According to G0W0@ωB97X-D3(BJ)//ωB97X-D3(BJ), gaseous Al(nPr)Cl (name: chloro(propyl)aluminium) (remark: not checked against measurements) has an electron binding energy of occupied level 7, numbered downward from the highest with degenerate levels taken together of 13.2 eV, an electron binding energy of occupied level 8, numbered downward from the highest with degenerate levels taken together of 13.8 eV, an electron binding energy of occupied level 9, numbered downward from the highest with degenerate levels taken together of 14.1 eV, an electron binding energy of occupied level 10, numbered downward from the highest with degenerate levels taken together of 14.2 eV, an electron binding energy of occupied level 11, numbered downward from the highest with degenerate levels taken together of 15.5 eV and an electron binding energy of occupied level 12, numbered downward from the highest with degenerate levels taken together of 16.0 eV.
At the HSE06 ΔSCF on r2SCAN+rVV10 geometries level, an N atom (in C12H33HfN4; bonded to H, 2 C and Hf) of reacted Hf(NEtMe)4 (turned into C12H33HfN4 (with H from the slab, on O)) on OH-terminated amorphous HfO2 (6.7 OH nm⁻²) (surface concentration Γ = 0.42 nm⁻²) (remark: not checked against measurements; one small patch, and a learned potential made the glass; other products may be lower) shows a N 1s CLS (reference: N bound to 2 C and 1 Hf in gas-phase TEMAHf) of 1.26 eV.
According to DD-PBE0 on HSE06 geometries, Al on Ga's site next to Li on Ga's site in β-Ga2O3 [C2/m] (charge -1, spin 1/2, on the Ga site with 4 O at a mean 1.84 Å and the Ga site with 6 O at a mean 2.00 Å, about C1 symmetry, nucleus: Ga with 4 O at 1.83 to 1.86 Å, 4.27 Å from the atom with the most spin) (remark: the isotropic part lacks core polarization) has an A_iso(⁶⁹Ga) of -3.51 MHz and a Ga-69 dipolar hyperfine constant A_dip (A∥ = A_iso + 2A_dip) of 0.23 MHz.
According to HSE06, a complex of Al-site C and Al-site Mg in sapphire (alumina) (charge +1, spin 1/2, about C1 symmetry, nucleus: O with 4 Al at 1.87 to 2.02 Å, 2.49 Å from the atom with the most spin) has a p-orbital spin population in the atom's PAW sphere of 0.094 electrons.
At the r2SCAN with semicore states level, an O atom (bonded to 2 Ga and 1 Zn at 1.83 to 1.95 Å) in a-Ga-Zn-O (cation ratio Ga:Zn = 2:1) (undefected host, quenched structure no. 3) (remark: such values missed their lab check; a learned potential made the glass) shows a ¹⁷O quadrupolar coupling constant C_Q of 5.46 MHz.
According to r2SCAN+rVV10 with PBEsol's Born charges and ε∞, the 8-formula-unit CaTiO3 perovskite supercell with 6 Nd substituted for Ca and 6 Al for Ti (one SQS realization, stress-free, space group Pm, pseudocubic lattice axes a ≤ b ≤ c, monodomain at 0 K, mechanically clamped) (remark: this method missed its lab check; r2SCAN+rVV10 overestimates undoped CaTiO3's permittivity) has an average total (electronic + ionic) dielectric constant of 27.7, a zero-frequency relative permittivity along a of 31.0, a static dielectric constant along b of 26.1 and a static dielectric tensor component εcc of 25.9.
According to DD-PBE0 on HSE06 geometries, Sb on Hf's site in HfZrO4 [Pc] (polar orthorhombic phase, Hf and Zr in alternate (001) planes, charge 0, spin 1/2, about C1 symmetry, nucleus: Hf with 7 O at 2.06 to 2.26 Å, 3.69 Å from the atom with the most spin) (remark: this charge is never the stable one) has a net unpaired spin inside the atomic Voronoi polyhedron of 0.005 electrons.
According to HSE06 on r2SCAN geometries, cubic ZnS (F-43m) with I/(I+S) = 6.25% (1.6×10²¹ cm⁻³) (periodic neutral impurities, r2SCAN lattice of the undoped host, spin-orbit coupling neglected) (remark: not checked against measurements) has a doping-induced valence band edge shift (aligned at the host cores) of -0.030 eV, a VBM spectral weight of 95 %, an I share of the VB edge of 6.4 %, a CBM energy of the doped crystal relative to the pristine CBM, after alignment at the host cores of -0.288 eV, an unfolded spectral weight of the conduction band minimum of 67 % and a CBM weight on I of 0.4 %.
At the HSE06 level, O-site Se in m-zirconia (3-fold Zr-coordinated O site, mean distance 2.09 Å, total magnetic moment 0 μB for q = +2 and 1 μB for q = +1, metastable configuration for q = +2) (remark: it has rearranged away from the named sites; one charge is never the lowest (negative U); the host also self-traps holes; such energies were too low in their lab check) shows a vertical PL energy, valence band hole captured by the defect at q = +1 of 0.77 eV and a vertical optical transition energy for hole ionization at q = +2 of 4.67 eV.
At the HSE06 level, an O atom (bonded to 3 Si at 1.77 to 1.79 Å; 4.8 Å from the defect's centre; 4.2 Å into the amorphous SiO2 from the interface) at an O vacancy (charge +2; 1.3 Å into the amorphous SiO2 from the interface) in a stack of non-crystalline SiO2 on the (-201) plane of beta-phase Ga2O3 (remark: one small model of the interface; includes a wider rearrangement of the stack; atoms move off their sites) shows an IAO partial charge on O in the ground state of -0.85 e.
At the rev-vdW-DF2 level, the reaction 1/2 [NiCl2]2(g) → Ni(s) + Cl2(g) (remark: this method missed its lab check, putting depositions too far uphill) shows an E_elec(products) − E_elec(reactants) of 0.83 eV, a reaction free energy at 200 °C with each gas at 1 bar of 0.70 eV, a reaction free energy at 300 °C with each gas at 1 bar of 0.68 eV and a reaction free energy at 400 °C with each gas at 1 bar of 0.66 eV.
According to harmonic transition-state theory on optB88-vdW//rev-vdW-DF2, the reaction Si3H8* → SiH3SiH2* + SiH3* on Ni-terminated δ-Ni2Si(100) (axes b < a < c) precovered with 5.7 CO per nm² (surface cell area 1.05 nm²) (remark: the same calculation in rev-vdW-DF2 missed its lab check on clean surfaces' barriers; the layer rearranges into a higher form than its reference, and a lower one may exist; the barrier may be too high, as the path starts above the reactants' lowest state) has a log10 of the backward rate constant in site⁻¹ s⁻¹ at 300 °C and unit coverages of -6.8.
According to PBEsol, the band of the rock of CH2 bonded to C and Ir (mixed with the skeletal bend at C bonded to three C and Pt; one mode per cell) at the reacting site after the step Pt(MeCp)Me3 → C9H15Pt* + H* (Pt(MeCp)Me3 dissociates at a C-H bond of the ring's methyl) on Ir(111) + 1/4 ML O (fcc hollows, 2×2) (cell area 1.0 nm²) (remark: not checked against measurements; the product may have lower forms; less sure, as it couples to atoms that were held) has an IR intensity per cell with the field normal to the surface of 0.7 km/mol.
According to transition-state theory on ωB97M-V//r2SCAN+rVV10, the reaction O-Ni(acac)* + H2S → O-Ni(SH)* + Hacac (co-reactant's ligand exchange; following O-H* + Ni(acac)2 → O-Ni(acac)* + Hacac; the grafted Ni is bonded to one O and one OH of the surface) on silanol-terminated SiO2(101) in the α-cristobalite structure, αOH = 4.9 OH/nm² (single silanols only) (1.63 nm² surface cell) (remark: r2SCAN+rVV10 missed its lab check on barriers; the products lie above the transition state) has a log10 of the rate constant in s⁻¹ from the adsorbed state at 300 °C of 7.3 and a log10 of the rate constant in s⁻¹ from the adsorbed state at 400 °C of 8.1.
At the optB86b-vdW on r2SCAN geometries level, Pt migration by the vacancy mechanism in ScAl [Pm-3m] (on Sc's site, paired with a vacancy of Sc) (remark: not checked against measurements; the whole cell distorts, so it may depend on the cell's size; an upper bound; activation energies built on it missed their lab check) shows an Em (3D) of 1.01 eV and a peak energy of the highest impurity–vacancy exchange step, measured from the most strongly bound impurity–vacancy pair of 0.92 eV.
At the HSE06 on r2SCAN geometries level, an O atom (bonded to 3 Ga; 3.23 Å from the defect) at an O vacancy with one H 2.2 Å away (charge -1; as H on metal; the missing O was bonded to 2 Ga and 1 Zn; the metals nearest to the vacant site are Ga at 1.6 Å, Ga at 1.7 Å, Zn at 2.4 Å, Ga at 3.0 Å and Ga at 3.1 Å) in a-Ga-Zn-O (cation ratio Ga:Zn = 5:1) (remark: such values missed their lab check; a learned potential made the glass; metals trap two of the electrons) shows a ¹⁷O quadrupolar coupling constant C_Q of 5.57 MHz.